Compound & Symmetry & Theory & Result \\
\hline
Ge$_2$MoO$_6$(110) slab & C2/c & r2SCAN+U & adsorption energy of H on an anion -0.95 eV \\
SrLuMgGa$_2$Se$_6$F & P312 & an estimate of Ce³⁺'s light (r2SCAN+U ΔSCF and a learned potential's force constants) & estimated Stokes shift of Ce³⁺ 0.27 eV; estimated width of each of Ce³⁺'s two emission bands at 300 K 201 meV \\
CaY$_3$Si$_4$ & Pmmn & r2SCAN meta-GGA & density 3.93 g/cm³; energy above competing phases 3 meV/atom; cohesive energy 4.96 eV/atom; states at Fermi level 0.45 per eV per atom \\
ZnInI3 & P42/nmc & r2SCAN+rVV10 & exfoliation energy 16.0 meV/Å² \\
TlCu$_2$Te$_2$ & I4/mmm & r2SCAN+rVV10 & density 8.03 g/cm³; energy above competing phases -28 meV/atom; cohesive energy 3.31 eV/atom; states at Fermi level 0.33 per eV per atom \\
PtGaGe & F-43m & r2SCAN meta-GGA & shear modulus 24 GPa; Young's modulus 68 GPa \\
Ba4GeTe2 & Pbam & HSE06 hybrid DFT & calculated least direct gap 0.76 eV; calculated band gap with spin-orbit coupling 0.65 eV \\
VMn$_8$Si$_2$B$_9$ & Cmcm & r2SCAN meta-GGA & density 6.18 g/cm³ \\